Simulation summary

Crystal & Space group & Case & Theory & Remark & Result \\
\hline
α-cristobalite SiO2(101) with 4.9 single silanols per nm² & - & band of the Hf-N stretch of NH2 bonded to Hf (mixed with the rock of NH2 bonded to Hf; one mode per cell) at the reacting site after the step O-HfI3* + NH3 → O-HfI2(NH2)* + HI (earlier: HfI4 binds at O-H and loses I as HI), 1.6 nm² cell & GGA-PBEsol & not checked against measurements; another conformer than in r2SCAN+rVV10; the product may have lower forms; rough, from few k-points & sum of the two in-plane components of the infrared intensity per cell 63 km/mol \\
gas-phase ligand exchange Ti(N(CH3)2)2Cl2 + Zn(C2H5)2 → Ti(N(CH3)2)2(C2H5)Cl + Zn(C2H5)Cl & - & - & ωB97X-D3(BJ) & - & first reactant's reacting Ti–Cl bond length 2.23 angstrom; MBO of the reacting Ti–Cl bond in reactant 1 1.03; q(Ti) (Hirshfeld, reactant 1) 0.45 e; Zn–C bond length (reacting bond, second reactant) 1.96 angstrom; Mayer bond order in reactant 2 of the Zn–C bond involved in the reaction 0.97; Hirshfeld atomic charge q(Zn) in the second reactant 0.48 e \\
GaN & - & Cd_Ga–B_Ga center, in its lowest form at each charge & HSE & not checked against measurements & formation energy change ΔE_form at the VBM for defect charge -1 and a -1.5% hydrostatic change in cell volume -98 meV; formation energy change ΔE_form at the VBM for defect charge -1 and a +1.5% hydrostatic change in cell volume 90 meV; formation enthalpy change of the defect in charge state -1 with -2% equibiaxial strain in the (001) plane, Fermi energy at the valence-band edge -265 meV; formation enthalpy change of the defect in charge state -1 with +2% equibiaxial strain in the (001) plane, Fermi energy at the valence-band edge 60 meV; formation energy at -1% strain under [100] uniaxial stress relative to the unstrained crystal, charge state -1, energetically most favourable orientation, Fermi level at the valence band maximum -93 meV; formation energy at +1% strain under [100] uniaxial stress relative to the unstrained crystal, charge state -1, energetically most favourable orientation, Fermi level at the valence band maximum -22 meV \\
hexagonal La2O3(0001) hydroxylated to 10.0 OH groups per nm² & - & band of the Hf-O stretch of O bonded to Hf and three La (mixed with the La-O stretch of O bonded to Hf and three La; one mode per cell) at the reacting site before the step O-HfCl3* + H2O → O-HfCl2(OH)* + HCl (earlier: HfCl4 binds at O-H and loses Cl as HCl), 1.2 nm² cell & r2SCAN+rVV10 & not checked against measurements; one of several forms of this termination & per-cell infrared absorption intensity for light polarized normal to the surface 77 km/mol \\
amorphous In-Ga mixed oxide with a molar In-to-Ga ratio of 1:2 & - & O atom (bonded to 2 In and 1 Ga; 2.90 Å from the defect) at an O vacancy (charge 0; the missing O was bonded to 2 In and 1 Ga; nearest metals Ga at 1.5 Å, In at 1.8 Å, In at 2.3 Å, Ga at 3.4 Å and Ga at 3.4 Å) & r²SCAN & not checked against measurements; a learned potential made the glass; with the core hole its sign may differ & initial-state O 1s core-level binding energy shift relative to the O average in the defect-free film -0.34 eV; change in the atom's initial-state O 1s binding energy on introducing the defect -0.07 eV \\
HfO2 (orthorhombic, Pca21, polar) with 3.12% of the anions replaced by Se & - & stress-free, Hf32O62Se2 cell, uniform polarization reversal with the polar and spacer layers swapping roles & r2SCAN+rVV10 & this method missed its lab check; real films switch at far lower fields & ideal coercive field from the steepest point of the switching energy profile, forward 16.8 MV/cm; intrinsic coercive field from the maximum slope of the switching path, backward 12.1 MV/cm \\
amorphous HfO2 with a surface OH density of 6.7 nm⁻² & - & band of the rock of CH3 bonded to Si (the highest in wavenumber of 3 such; 3 modes per cell) at the reacting site after the step O-H* + SiMe3(NMe2) → O-SiMe3* + HNMe2, 1.2 nm² cell & r2SCAN+rVV10 & such values missed their lab check in r2SCAN+rVV10; one small patch, and a learned potential made the glass; the product may have lower forms & lowest harmonic frequency in the band 840 1/cm; highest harmonic frequency in the band 851 1/cm \\
aqueous-phase H2F3⁻ attack cleaving the B–O linkage of a BF2-OSi(OH)3 cluster representing borosilicate glass & - & 3 further explicit waters, etchant at 1 mol/L, associative path & PBE0-D3(BJ)/SMD//B3LYP-D4 & this method missed its lab check; the change with temperature is unreliable & log10(k_Eyring/s⁻¹) per bond at 80 °C with 1 mol/L etchant -0.3 \\
InGaZnO4 & #10 & F_i–Li_Zn center, Ga and Zn ordered in rows, charge -1, spin 1/2, about C1 symmetry, nucleus: Ga with 4 O at 1.82 to 1.87 Å, 1.82 Å from the atom with the most spin & PBEsol on HSE06 geometries & the isotropic part lacks core polarization & gallium-69 contact hyperfine constant -68.9 MHz; ⁶⁹Ga anisotropic hyperfine parameter b (A∥ = a + 2b) 1.57 MHz \\
zinc blende BN & - & V_N–S_N center, charge +1, spin 1/2, about Cs symmetry, nucleus: N with 4 B at 1.54 to 1.56 Å, 3.15 Å from the atom with the most spin, mean of 2 alike & PBEsol on HSE06 geometries & a lower, rearranged state exists & ¹⁴N Fermi contact hyperfine constant 9.98 MHz; ¹⁴N anisotropic hyperfine constant b (A∥ = a + 2b) 1.24 MHz; ¹⁴N quadrupole coupling constant e²qQ/h -0.22 MHz; atomic spin population (Voronoi partitioning) 0.021 electrons \\
excess oxygen atom in a-W50Si20N30 & - & in one cell, at the most stable site, with nearby atoms Si 1.65, W 2.00, W 2.15 Å away, without zero-point energy & PBEsol on rescaled r2SCAN geometries & not checked against measurements; a learned potential made the glass & solution energy E_sol at the lowest-energy site (per atom, referenced to triplet O2 gas) -2.93 eV \\
Ta-O hydrolysis step in acidic wet etching of Ta2O5 (modeled by the TaO(OH)2-OTaO(OH)2 cluster) with aqueous H3O⁺ & - & 4 further explicit waters, etchant at 1 mol/L, hydrolysis & PBE0-D3(BJ)/SMD//B3LYP-D4 & this method missed its lab check; the change with temperature is unreliable; the metal has fewer neighbors than in many solids, so may react far more easily than its film; the metal may hold too few waters; ωB97M-V's barriers on metals are below measured ones; forms with a further bridge, which can be much lower, were left out & log10(k_Eyring/s⁻¹) per bond at 80 °C with 1 mol/L etchant 4.1; log10(k_Eyring/s⁻¹) per bond at 160 °C with 1 mol/L etchant 5.7 \\
amorphous In-Ga-Zn oxide (In:Ga:Zn = 4:1:1) & - & O atom (bonded to 3 In; 3.71 Å from the defect) at interstitial H (charge -1; as H on metal; nearest metals Zn at 1.7 Å, In at 1.8 Å, Ga at 2.8 Å, In at 3.3 Å and In at 3.4 Å) & HSE06 on r2SCAN geometries & such values missed their lab check; a learned potential made the glass; usually not the lowest form at this charge & ¹⁷O QCC (C_Q) 4.82 MHz \\
bare Pt(111) & - & O atom (in CO; bonded to C; one of 2 alike) of the adsorbed product of the step Co(C5H5)(CO)* → Co(C5H5)* + CO* (earlier: CoCp(CO)2 dissociates at its bond to CO), coverage 0.94 per nm² & RPBE ΔSCF on r2SCAN+rVV10 geometries & not checked against measurements; the program warned about the relaxation's electronic state; the product may have lower forms & ΔEB(O 1s) + Φ(adsorbate-free surface), relative to gaseous (C5H5)Co(CO)2, O bonded to C -2.92 eV \\
a shorted capacitor of polar (Pca21) ZrO2 (001) between Ti-ended TiN(111) electrodes & - & 8 cation planes thick, rock-salt TiN strained to fit the film, abrupt single-domain model, polarization counted from cubic fluorite, with 1/2 N added for each outermost cation at its top interface, polarized toward the top interface & r2SCAN+rVV10 & the same calculation in HSE06 missed its lab check & n-type SBH (polarization away from the interface) 0.92 eV; n-type Schottky barrier with polarisation pointing towards the interface 0.51 eV; hole barrier height for polarization directed away from the interface 3.50 eV; depth of the valence-band maximum below the electrode Fermi level (P toward the interface) 3.91 eV \\
bare Rh(111) & - & band of the symmetric C-H stretch of CH3 bonded to Al (one mode per cell) at the reacting site before the step Cl* + AlMe2* → AlMe2Cl (earlier: AlMe2Cl monomer dissociates at its bond to Cl), 1.0 nm² cell & rev-vdW-DF2 & such values missed their lab check in r2SCAN+rVV10 & harmonic wavenumber 2930 1/cm \\